crystal	theory	remark	reaction energy with each species adsorbed separately [eV]
CH3C(O)CHCCH2(a) → CH3C(O)CHCCH(a) + H(a) on the Mo(321) facet	RPBE//rev-vdW-DF2	not checked against measurements	-1.26